- unsupported (111) nanosheet comprising 5 cationic layers of m-HfO$_{2}$ (P21/c), with 2 × (O replaced by 2 F) on each face per 49 Å² cell: r²SCAN+rVV10 (remark: the same calculation in HSE06 missed its lab check; the k-mesh can miss a band edge) mean bulk-based ionization potential (IP) of the top and bottom surfaces 8.55 eV
- C14 Laves phase Cu$_{3}$Mg$_{2}$Si, r2SCAN structure: HSE06 average carrier speed at the Fermi level 10.1 ×10⁵ m/s
- amorphous multicomponent oxide with In, Ga and Zn cations in a mole ratio of 3:1:1, In atom (neighbours O at 2.12, 2.15, 2.15, 2.17 and 2.34 Å; nearest metal In at 3.13 Å; 2.12 Å from the defect) with the most spin in its sphere at an O vacancy (charge +1; the missing O was bonded to 3 In and 1 Zn; nearest metals In at 2.1 Å, In at 2.3 Å, Zn at 2.6 Å, In at 2.7 Å and Zn at 2.9 Å): HSE06 on r²SCAN geometries (remark: not checked against measurements; a learned potential made the glass; it may ionize in a larger cell; this method's Ga and In couplings were 30 to 70% too small in two measured radicals; the isotropic part lacks core polarization; this form is never the stable one in HSE06) ¹¹⁵In isotropic hyperfine coupling constant 1590 MHz, principal value of A(¹¹⁵In) with the smallest magnitude 1555 MHz, intermediate-magnitude principal value of the ¹¹⁵In hyperfine tensor 1557 MHz, largest-magnitude eigenvalue of the In-115 hyperfine matrix 1659 MHz
- amorphous multicomponent oxide with In, Ga and Zn cations in a mole ratio of 4:1:1, Zn atom (bonded to 5 O; to 4 O without the defect; 3.07 Å from the defect) at an O vacancy holding one H (charge -1; as H on metal; the missing O was bonded to 3 In and 1 Ga; nearest metals In at 1.6 Å, In at 1.7 Å, In at 2.5 Å, In at 3.3 Å and In at 3.4 Å): HSE06 on r²SCAN geometries (remark: such values missed their lab check; a learned potential made the glass; it may ionize in a larger cell; metals trap two of the electrons, and in HSE06 such forms are almost never as stable as charge +1) ⁶⁷Zn quadrupole coupling C_Q (eQV_zz/h) -27.7 MHz
- the (212) twin boundary in β-Sn: r2SCAN (remark: r2SCAN puts another bulk phase lower; may depend on the cell's size; the boundary is a wide layer) radius of the largest sphere that contains no nucleus 2.58 Å
- zinc blende GaP in F$\bar{4}$3m, #216, P vacancy defect, charge -2, spin 1/2, about C2 symmetry, nucleus: P with 4 Ga at 2.36 to 2.39 Å, 6.39 Å from the atom with the most spin, mean of 2 alike: PBEsol on HSE06 geometries (remark: this charge is never the stable one) Voronoi atomic spin population ρ 0.015 electrons
- a bilayer of H-WSTe (Te-W-S from the bottom) on WSe2 in AbA CbC stacking, sites lettered from the bottom, anions in capitals, strained to a common lattice: rev-vdW-DF2 (remark: not checked against measurements) electrostatic potential of the top vacuum region relative to the bottom one -1275.2 mV, interlayer shear mode frequency in the rigid-layer approximation 7.3 1/cm, layer-breathing mode (LBM) frequency for rigid layers 23.0 1/cm
- bare W(110), reaction Hf(NMe2)4 → Hf(NMe2)3* + NMe2* (Hf(NMe2)4 = tetrakis(dimethylamido)hafnium) at a full inhibitor layer of diethyl sulfide (bound by Et2S → C2H5S* + C2H5*; 2.7 per nm²), 1.48 nm² cell, gas at 10 Pa: transition-state theory on optB88-vdW//r²SCAN+rVV10 (remark: not checked against measurements; the inhibitors move aside, over an unknown barrier; the product can fall back, so it assumes a further step that takes 1 s; with estimated vibrations) log10(r$_{net}$ / s⁻¹) per site at 150 °C, competing reactions neglected -31.2, log10(r$_{net}$ / s⁻¹) per site at 250 °C, competing reactions neglected -29.0, log10(r$_{net}$ / s⁻¹) per site at 350 °C, competing reactions neglected -27.5
- pseudomorphic Cu film on the bare TiC(100) surface: r²SCAN+rVV10 (remark: this method missed its lab check on wetting) formation energy per atom of monolayer 1 relative to the unstrained bulk metal (negative = wetting) 0.89 eV, energy cost per atom of growing monolayer 2 from strain-free bulk metal -0.44 eV, energy cost per atom of growing monolayer 3 from strain-free bulk metal 0.27 eV, areal energy cost of depositing the first monolayer from the bulk metal (negative if favorable) 1.54 J m-2, E$_{b}$ per atom at 1 ML vs. free atoms (positive = bound) 3.24 eV
- an isolated pair of neutral Au atoms, lowest electronic state found, relative to the separate atoms: scalar-relativistic CCSD(T) (remark: not checked against measurements) interaction potential at an internuclear distance of 1.4 Å 63.25 eV, interaction potential at an internuclear distance of 1.5 Å 40.32 eV, interaction potential at an internuclear distance of 1.6 Å 25.20 eV, interaction potential at an internuclear distance of 1.8 Å 8.561 eV, interaction potential at an internuclear distance of 2 Å 1.455 eV, interaction potential at an internuclear distance of 2.2 Å -1.310 eV
- orthorhombic In$_{11}$La$_{5}$Ni$_{6}$ in Cmmm, #65, r2SCAN structure, axes c < a < b: r²SCAN with spin–orbit coupling specific Sharvin conductance, (001) plane 0.253 ×10¹⁵ S/m², specific Sharvin conductance, (100) plane 0.109 ×10¹⁵ S/m², specific Sharvin conductance, (010) plane 0.110 ×10¹⁵ S/m², specific Sharvin conductance, (110) plane 0.112 ×10¹⁵ S/m², specific Sharvin conductance, (101) plane 0.247 ×10¹⁵ S/m², specific Sharvin conductance, (011) plane 0.247 ×10¹⁵ S/m²
- clean (110) surface of molybdenum, C atom (bonded to 3 H and N; one of 3 alike) of intact adsorbed NMe3, coverage 0.89 per nm²: r²SCAN ΔSCF on r²SCAN+rVV10 geometries (remark: its lab check passed, but had no case like this) E$_{B}$(C 1s) (E$_{F}$ = 0, calibrated to one experimental line) 285.82 eV